With rev-vdW-DF2, we obtain for BiSbTe5 (space group Cm, monoclinic) an energy of mixing from Sb2Te5 and Bi2Te5 in the C2/m structure of 1.292 meV/atom.